DFT results

formula; symmetry; experiment; method; calculated band gap Eg [eV]
InSb; I41/amd; InSb (ZnS type, F-43m): band gap 0.17 eV (298 K); r2SCAN+D3(BJ)-ATM; 0.00